Calculated properties

Compound	Symmetry	Case	Theory	Remark	Result
Ag₂BiSbSe₄	Imma	(110) surface, 14.3 Å slab	r2SCAN meta-GGA	-	conduction band minimum below the vacuum level 4.00 eV
Sc5RhAu4	P4/mmm	(110) surface, 4.7 Å film	PET-OMat-S (machine-learned potential)	-	γ_surf 1.07 J/m2
CrF₅SZn	P1	Oᵢ⁰, simulation box of 32 atoms	DFT-LDA	-	net magnetic moment of the simulation cell (spin only) 12 Bohr magnetons; maximum spin magnetic moment on a single atom 2.956 Bohr magnetons
MgF2	-	(110) film, about 10 Å thick	HISS	-	calculated lowest direct bandgap 9.259 eV
CsTaAsPO8	Cm	-	r2SCAN meta-GGA	doubtful: the cell and its end members may not have kept one structure	mixing enthalpy with respect to C2/m CsTaP₂O₈ and C2/m CsTaAs₂O₈ 4.643 meV atom⁻¹
AlIr₂TiY	I-4m2	(100) surface, 6.0 Å slab	HSE06 hybrid DFT	-	work function 3.79 eV
HgZnSe2	P-4m2, tetragonal	substitutional B impurity at the Zn site, 1 out of 8	DFT-LDA	-	calculated electronic gap between occupied and empty levels 0.000 eV
CoAl5	P-3m1	(10-10) surface, 4.9 Å film	GGA-PBEsol	-	density of states within about 0.2 eV of the Fermi energy 0.582 states/eV per atom; maximum spin magnetic moment on a single atom 0.465 Bohr magnetons
Co5Ge	Cmmm	neutral O interstitial, 36-atom cell	SOGGA	-	density of states within about 0.4 eV of the Fermi energy 1.189 states/eV per atom; spin polarization around the Fermi energy -52.70 %; net magnetic moment of the simulation cell (spin only) 39.85 Bohr magnetons; maximum spin magnetic moment on a single atom 1.658 Bohr magnetons
LuO₃Y	Cm	Ti_Lu (site 2 of 3), 1-in-6 replacement	r2SCAN+rVV10	doubtful: it includes the strain energy of another functional's geometry	substitutional energy 2.52 eV
rock-salt MgSe	Fm-3m	Ir substituting for Mg, 1 in 16	TPSS	doubtful: the run may have ended in a false, metastable or unconverged electronic or spin state	net magnetic moment of the simulation cell (spin only) 0.002 Bohr magnetons; maximum spin magnetic moment on a single atom 0.006 Bohr magnetons
ScTaS4	P2/m	sheet, 2 layers	HSE06+D3	-	ionization potential (IP) 6.63 eV
BaCuScTe₃	P2₁/m	(110) surface, 7.6 Å slab	HISS+SOC	-	calculated lowest direct bandgap 1.914 eV
AuCu₂In₄	C2/m	(100) surface, 3.6 Å slab	r2SCAN meta-GGA	-	density of states within about 0.2 eV of the Fermi energy 0.519 states/eV per atom
CoIrMn₆	P-6m2	-	r2SCAN meta-GGA	-	density of states within about 0.4 eV of the Fermi energy 1.049 states/eV per atom
MnO₆Sr₂Te	I4/m	(100) surface, 8.4 Å slab	GGA-PBEsol	not the ground state	γ_surf 0.42 J/m2